[DFT-PBEsol] Pb3ZnSSe3 (space group Cm): wavenumber of the lowest-lying optical phonon at the Brillouin zone centre (negative if imaginary) = 34.65 cm-1
[r2SCAN+rVV10] high-pressure clinoenstatite (MgO₃Si): calculated minimum direct energy gap = 5.634 eV; vs experiment: MgO3Si (enstatite, Pbca): band gap 8.8 eV (300 K, normal-incidence specular reflectance)
[DFT-r2SCAN] Ag₂F₄O₂Ru (space group C2/m), (010) biaxial strain, ε = -2%: first-shell F bond distance (max.) = 1.978 angstrom, strain component in the direction normal to (010) = 2.014 %
[PET-OMat-S (machine-learned potential)] BaIn₈Ni₂Rh₄Sr (space group P2/m): shear modulus (VRH average) = 23.97 GPa, Young's modulus (Voigt–Reuss–Hill average) = 63.38 GPa, Poisson's ratio (Hill) = 0.322, longitudinal sound speed in the polycrystalline material = 3.418 km/s, transverse wave speed c_T in a polycrystalline solid = 1.752 km/s, θ_D^el = 207.8 K
[DFT-r2SCAN] CN (space group P6̄m2): volume per atom = 6.0 A^3/atom
[M08-HX] CrCuO₃SSr₂ (space group Pmmn), ferromagnetic alignment: magnetic moment per atom = 0.38 μ_B/atom
[MS-B86bl] Al₃Zr₂ (space group Fdd2), (001) biaxial strain, ε = -3%: volume per atom = 18.0 A^3/atom
[EAM (force field)] Cu₃Ti₂ (space group P4/nmm), (001) biaxial strain, ε = +1.2% (remark: doubtful: it relaxed to a cell whose proportions differ from the given one's by over 8%): strain energy = 0.802 meV per atom, average in-plane stress (tensile positive) = 0.823 GPa